Simulation summary

With HSE06 ΔSCF on r²SCAN geometries, we obtain for an In atom (with a share of the trapped electrons; neighbours O at 2.12, 2.15, 2.21 and 2.23 Å; nearest metal In at 2.74 Å; 3.24 Å from the defect) at interstitial H (charge -1; as a hydroxyl; nearest metals Ga at 2.3 Å, Zn at 2.5 Å, Zn at 3.0 Å, In at 3.2 Å and Zn at 3.4 Å) in amorphous 1:3:2 indium-gallium-zinc oxide (remark: not checked against measurements; a learned potential made the glass; metals trap two of the electrons, and in HSE06 such forms are almost never as stable as charge +1; without the cell's charged background, about 0.2 eV higher per unit of positive charge) a core-level In 3d binding-energy shift (relative to its element's mean in the defect-free film) of -0.67 eV.

With LAK ΔSCF on r²SCAN geometries, we obtain for an In atom (neighbours O at 2.09, 2.11, 2.22, 2.25, 2.27 and 2.47 Å; nearest metal Zn at 3.12 Å; 3.2 Å from the defect) at interstitial H (charge +1; as a hydroxyl; nearest metals In at 2.6 Å, Zn at 2.6 Å, In at 2.6 Å, In at 2.7 Å and In at 3.2 Å) in non-crystalline In-Zn oxide of metal composition In:Zn = 1:1 (remark: not checked against measurements; a learned potential made the glass; without the cell's charged background, about 0.2 eV higher per unit of positive charge) a core-level In 3d binding-energy shift (relative to its element's mean in the defect-free film) of 0.21 eV.

With LAK ΔSCF on r²SCAN geometries, we obtain for an In atom (neighbours O at 2.10, 2.14, 2.14 and 2.18 Å; H at 1.90 Å; nearest metal Ga at 3.20 Å; 1.9 Å from the defect) at interstitial H (charge -1; as H on metal; nearest metals In at 1.9 Å, In at 2.1 Å, Ga at 2.8 Å, In at 3.0 Å and Ga at 3.0 Å) in amorphous 1:4:1 indium-gallium-zinc oxide (remark: not checked against measurements; a learned potential made the glass; usually not the lowest form at this charge; without the cell's charged background, about 0.2 eV higher per unit of positive charge) a core-level In 3d binding-energy shift (relative to its element's mean in the defect-free film) of 0.16 eV.

Calculations on an In atom (with a share of the trapped electrons; neighbours O at 2.19, 2.24, 2.27, 2.58 and 2.64 Å; nearest metal In at 3.08 Å; 1.48 Å from the defect) at an O vacancy (charge 0; the missing O was bonded to 3 In and 1 Ga; nearest metals In at 1.5 Å, In at 2.4 Å, Ga at 2.5 Å, In at 2.6 Å and In at 2.8 Å) in non-crystalline In-Ga oxide of metal composition In:Ga = 3:1 with r²SCAN ΔSCF (remark: not checked against measurements; a learned potential made the glass; it may ionize in a larger cell; includes a lasting rearrangement of the glass) yield a core-level In 3d binding-energy shift (relative to its element's mean in the defect-free film) of -0.60 eV.

Calculations on an In atom (with a share of the trapped electrons; neighbours O at 2.19, 2.22, 2.38 and 2.50 Å; nearest metal Ga at 2.70 Å; 1.72 Å from the defect) at an O vacancy holding one H (charge -1; as H on metal; the missing O was bonded to 2 In, 1 Ga and 1 Zn; nearest metals In at 1.7 Å, Ga at 1.8 Å, Zn at 2.3 Å, In at 2.5 Å and Zn at 3.8 Å) in amorphous 4:1:1 indium-gallium-zinc oxide with r²SCAN ΔSCF (remark: not checked against measurements; a learned potential made the glass; metals trap two of the electrons, and in HSE06 such forms are almost never as stable as charge +1; without the cell's charged background, about 0.2 eV higher per unit of positive charge) yield a core-level In 3d binding-energy shift (relative to its element's mean in the defect-free film) of 0.24 eV.

Calculations on an In atom (with a share of the trapped electrons; neighbours O at 2.09, 2.13, 2.16 and 2.63 Å; nearest metal Zn at 2.65 Å; 3.57 Å from the defect) at interstitial H (charge -1; as a hydroxyl; nearest metals Zn at 2.3 Å, Zn at 2.4 Å, Zn at 2.5 Å, Zn at 2.5 Å and Zn at 2.5 Å) in non-crystalline In-Zn oxide of metal composition In:Zn = 1:3 with HSE06 ΔSCF on r²SCAN geometries (remark: not checked against measurements; a learned potential made the glass; it may ionize in a larger cell; metals trap two of the electrons, and in HSE06 such forms are almost never as stable as charge +1; without the cell's charged background, about 0.2 eV higher per unit of positive charge) yield a core-level In 3d binding-energy shift (relative to its element's mean in the defect-free film) of -1.14 eV.

Calculations on an In atom (bonded to 5 O at 2.03 to 2.25 Å; 3.2 Å from the defect's centre; 5.1 Å into the amorphous In3GaZn2O8 from the interface) at an O vacancy with added 2 H (charge +4; 2.3 Å into the amorphous In3GaZn2O8 from the interface) in a stack of bilayer of a-Al$_{2}$O$_{3}$ on top of a-In$_{3}$GaZn$_{2}$O$_{8}$ with HSE06 ΔSCF (remark: atoms' shifts narrowly missed their lab check; one small model of the interface; includes a wider rearrangement of the stack; an unsure alignment; the passivant doesn't stay bonded at the defect; the defect has rebonded away from its first site) yield a core-level In 3d binding-energy shift (relative to the mean line inside the amorphous In3GaZn2O8 without the defect) of 1.15 eV.

Calculations on an In atom (with a share of the trapped electrons; neighbours O at 2.09, 2.22, 2.24 and 2.27 Å; nearest metal Ga at 2.66 Å; 2.82 Å from the defect) at an O vacancy holding one H (charge -1; as H on metal; the missing O was bonded to 1 In and 2 Ga; nearest metals Ga at 2.0 Å, Ga at 2.2 Å, In at 2.3 Å, In at 2.8 Å and In at 3.5 Å) in non-crystalline In-Ga oxide of metal composition In:Ga = 1:1 with LAK ΔSCF on r²SCAN geometries (remark: not checked against measurements; a learned potential made the glass; metals trap two of the electrons, and in HSE06 such forms are almost never as stable as charge +1; includes a lasting rearrangement of the glass; without the cell's charged background, about 0.2 eV higher per unit of positive charge) yield a core-level In 3d binding-energy shift (relative to its element's mean in the defect-free film) of -0.26 eV.

With r²SCAN ΔSCF on HSE06 geometries, we obtain for an In atom (bonded to 4 O at 2.00 to 2.47 Å and 1 N at 2.15 Å; bonded to the added N; 0.1 Å into the amorphous SiO2 from the interface) at an O vacancy with added N (charge 0; spin moment 1 μB; 1.3 Å into the amorphous InGaZnO4 from the interface) in a stack of bilayer of a-SiO$_{2}$ on top of a-InGaZnO$_{4}$ (remark: atoms' shifts narrowly missed their lab check; one small model of the interface; the mean of any spin-split line) a core-level In 3d binding-energy shift (relative to the same atom without the defect) of -0.10 eV.

With HSE06 ΔSCF on r²SCAN geometries, we obtain for an In atom (with a share of the trapped electrons; neighbours O at 2.11, 2.12, 2.24 and 2.39 Å; nearest metal Ga at 2.65 Å; 3.33 Å from the defect) at interstitial H (charge -1; as a hydroxyl; nearest metals In at 2.4 Å, Ga at 2.4 Å, In at 2.6 Å, In at 2.6 Å and In at 3.1 Å) in non-crystalline In-Ga oxide of metal composition In:Ga = 2:1 (remark: not checked against measurements; a learned potential made the glass; metals trap two of the electrons, and in HSE06 such forms are almost never as stable as charge +1; includes a lasting rearrangement of the glass; without the cell's charged background, about 0.2 eV higher per unit of positive charge) a core-level In 3d binding-energy shift (relative to its element's mean in the defect-free film) of -0.51 eV.

With r²SCAN ΔSCF, we obtain for a metal with a share of the trapped electrons at interstitial H (charge -1; with two electrons trapped on metals) in amorphous 1:2:1 indium-gallium-zinc oxide (remark: not checked against measurements; a learned potential made the glass; without the cell's charged background, about 0.2 eV higher per unit of positive charge; some sites may ionize in a larger cell; most sites include a lasting rearrangement of the glass; most sites are probably less stable than at charge +1) a core-level In 3d binding-energy shift (relative to its element's mean in the defect-free film, mean over the 9 sites where it's bonded to 3 O) of -0.33 eV, a core-level In 3d binding-energy shift (relative to its element's mean in the defect-free film, mean over the 13 sites where it's bonded to 4 O) of -0.44 eV and a core-level In 3d binding-energy shift (relative to its element's mean in the defect-free film, mean over the 4 sites where it's bonded to 5 O) of -0.39 eV.

With r²SCAN ΔSCF, we obtain for an In atom (with a share of the trapped electrons; neighbours O at 2.10, 2.14, 2.21 and 2.22 Å; nearest metal Zn at 3.10 Å; 1.92 Å from the defect) at an O vacancy (charge 0; the missing O was bonded to 3 In; nearest metals In at 1.9 Å, In at 1.9 Å, In at 2.3 Å, Zn at 3.5 Å and Zn at 3.5 Å) in amorphous In-Ga-Zn oxide (In:Ga:Zn = 3:1:2) (remark: not checked against measurements; a learned potential made the glass) a core-level In 3d binding-energy shift (relative to its element's mean in the defect-free film) of -0.33 eV.

With HSE06 ΔSCF on r²SCAN geometries, we obtain for an In atom (with a share of the trapped electrons; neighbours O at 2.14, 2.20, 2.20, 2.28 and 2.30 Å; nearest metal In at 3.14 Å; 2.22 Å from the defect) at an O vacancy (charge 0; the missing O was bonded to 4 In; nearest metals In at 2.0 Å, In at 2.2 Å, In at 2.5 Å, In at 2.5 Å and In at 3.4 Å) in non-crystalline In$_{2}$O$_{3}$ (remark: not checked against measurements; a learned potential made the glass; it may ionize in a larger cell) a core-level In 3d binding-energy shift (relative to its element's mean in the defect-free film) of -0.58 eV.

With r²SCAN ΔSCF, we obtain for an In atom (with a share of the trapped electrons; neighbours O at 2.15, 2.23, 2.25 and 2.31 Å; nearest metal Ga at 2.74 Å; 1.59 Å from the defect) at an O vacancy (charge 0; the missing O was bonded to 1 In and 2 Ga; nearest metals In at 1.6 Å, Ga at 1.7 Å, Ga at 2.4 Å, Ga at 3.2 Å and Ga at 3.7 Å) in non-crystalline In-Ga oxide of metal composition In:Ga = 1:2 (remark: not checked against measurements; a learned potential made the glass) a core-level In 3d binding-energy shift (relative to its element's mean in the defect-free film) of -0.15 eV.

Calculations on an In atom (bonded to 6 O at 2.01 to 2.42 Å; 2.7 Å from the defect's centre; 2.6 Å into the amorphous InGa3Zn2O8 from the interface) at an O vacancy with added N (charge +5; 0.3 Å into the amorphous InGa3Zn2O8 from the interface) in a stack of bilayer of a-HfO$_{2}$ on top of a-InGa$_{3}$Zn$_{2}$O$_{8}$ with r²SCAN ΔSCF on HSE06 geometries (remark: atoms' shifts narrowly missed their lab check; one small model of the interface; includes a wider rearrangement of the stack; atoms move off their sites) yield a core-level In 3d binding-energy shift (relative to the same atom without the defect) of 0.88 eV.

Calculations on an In atom (with a share of the trapped electrons; neighbours O at 2.07, 2.17, 2.20 and 2.27 Å; nearest metal In at 2.79 Å; 2.82 Å from the defect) at interstitial H (charge -1; as a hydroxyl; nearest metals Ga at 2.4 Å, In at 2.8 Å, In at 3.0 Å, In at 3.2 Å and Ga at 3.2 Å) in amorphous 3:2:1 indium-gallium-zinc oxide with r²SCAN ΔSCF (remark: not checked against measurements; a learned potential made the glass; it may ionize in a larger cell; metals trap two of the electrons, and in HSE06 such forms are almost never as stable as charge +1; includes a lasting rearrangement of the glass; without the cell's charged background, about 0.2 eV higher per unit of positive charge) yield a core-level In 3d binding-energy shift (relative to its element's mean in the defect-free film) of -0.48 eV.